* La₂YGaN (space group P4/mmm, No. 123), neutral Y self-interstitial, 30-atom cell: HSEsol electronic DOS in a window of about ±0.4 eV centered on the Fermi energy 0.408 states/eV per atom
* GeBi₄Se₇ (space group P-3m1, No. 164), Bi-site Zn (site 2 of 2), 1 in 12: PET-OMat-S (machine-learned potential) (remark: doubtful: it includes the strain energy of another functional's geometry) ΔE_sub 0.28 eV
* WCo2Ni (space group I4/mmm), (100) surface, 3.6 Å film: HSE06 electronic DOS in a window of about ±0.2 eV centered on the Fermi energy 0.688 states/eV per atom
* NaNiAsO₄ (space group R-3, No. 148): r2SCAN theoretical maximum bandgap in the neighbourhood of the Fermi energy 2.748 eV, theoretical energy of the lowest unoccupied state relative to the highest occupied state 2.748 eV
* Ra₂CaPtO₆ (space group Fm-3m, No. 225): r2SCAN a 8.467 Å
* LaPd7As2 (space group I4/mmm), (100) surface, 8.3 Å film: HSE06 (remark: doubtful: it includes the strain energy of another functional's geometry) surface formation energy 1.01 J/m^2
* KH₄MnO₂Cl₃ (space group P-1, No. 2), O-site N (site 2 of 2), 1 in 8: PBEsol+DMFT largest lasting magnetic moment of any d shell in the paramagnetic regime 4.856 μ_B, maximum equal-time d-shell moment 4.870 μ_B
* Fe₅Ni₇ (space group C2/m, No. 12): HSE06 (remark: doubtful: the cells may be in different spin or electronic states, so their differences needn't come from the stated change) magnetic moment 1.68 Bohr magnetons per atom
* benitoite-type BaSi₄O₉, Si-site Bi (6-fold site), 1 in 8: r2SCAN reflectance at 589 nm 8.874 %, refractive index at 589 nm 1.841, extinction coefficient k at 589 nm 0.096, refractive index at 193 nm 1.901, extinction coefficient k at 193 nm 0.140
* ordered Hf₀.₂₅Zr₀.₇₅S₀.₂₅Te₁.₇₅ (space group P3m1, No. 156), Hf-site Ti, 1 in 4: rVV10 electronic DOS in a window of about ±0.4 eV centered on the Fermi energy 0.348 states/eV per atom
* BeZn₃Se₄ (space group R3m, No. 160), Se-site Cl (site 4 of 4), 1 in 16: r2SCAN+D3(BJ) ΔE_sub 1.70 eV
* Ba₂YSnO₆ (space group Fm-3m, No. 225): PBEsol E_form -2.59 eV atom⁻¹